First-principles data

Crystal  Functional  Remark  Result
bilayer with BN on top of PbI2  r2SCAN+rVV10 with HSE06 band edges  this method failed a lab check: barrier for holes  VBO (bottom layer relative to the top layer) -0.0948 eV
Mg(10-11) (P63/mmc) on RbLaS2(10-14) (R-3m)  r2SCAN+rVV10  this method failed a lab check: work of separation  work per unit area to separate the interface into two free surfaces 0.474 J/m2
C2/m As2Te3(100) on P63mc CdS(10-10)  r2SCAN+rVV10 with HSE06 band edges  -  VBO (film relative to the substrate) 1.53 eV; CBO (film relative to the substrate) 0.00363 eV
In0.1875Al0.125Ga0.6875As/In0.125Al0.875As0.8125P0.1875, (001) orientation, at the in-plane lattice constant of GaAs  HSE06 with spin–orbit coupling  -  CBO (second layer relative to the first layer) 0.179 eV; VBO (first layer relative to the second layer) 0.518 eV; calculated band gap E_g of the first layer 1.23 eV; calculated band gap E_g of the second layer 1.93 eV
In0.625Ga0.375As/In0.375Al0.5625Ga0.0625As0.3125Sb0.6875, (001) orientation, at the in-plane lattice constant of In0.625Al0.375As  HSE06 with spin–orbit coupling  -  CBO (second layer relative to the first layer) 1.10 eV; VBO (first layer relative to the second layer) -0.475 eV; calculated band gap E_g of the first layer 0.514 eV; calculated band gap E_g of the second layer 1.14 eV
Fe2B(001) (I4/mcm) on TaC(100) (Fm-3m)  r2SCAN+rVV10  -  work per unit area to separate the interface into two free surfaces 3.08 J/m2; closest atomic contact across the interface 1.78 Å; contact potential difference Φ(film) − Φ(substrate) 1.74 eV
Ti5Si3/CdTe(001) metal-semiconductor junction  r2SCAN with HSE06 band edges  this method failed a lab check: a barrier's change between two contacts on one III–V crystal; this method failed a lab check: a barrier's change between two nitrides or other such compounds on Si or Ge  Schottky barrier Φ_n 0.168 eV; Schottky barrier Φ_p 1.08 eV
Pr2O3(0001) (P-3m1) on Si(111) (Fd-3m), lattice match 2  r2SCAN+rVV10  -  closest atomic contact across the interface 1.69 Å